Simulation summary

crystal	symmetry	method	refractive index at long wavelengths	electronic permittivity	refractive index at 589 nm	birefringence at long wavelengths	birefringence at 589 nm	Abbe number
monoclinic C$_{5}$H$_{10}$Br$_{2}$O$_{2}$	P2$_{1}$/c	r²SCAN+rVV10 shifted to the HSE06 gap	1.67	2.79	1.69	0.100	0.108	50